{"formula": "Ba₃Ru₂IrO₉ (barium ruthenium iridium oxide)", "sg": "No. 166", "xc": "DFT (r2SCAN)", "volume per atom [Å³ per atom]": 13.9}
{"formula": "BaCu₃S₃ (barium copper sulfide)", "sg": "No. 223", "xc": "hybrid DFT (HSE06)", "volume per atom [Å³ per atom]": 19.6}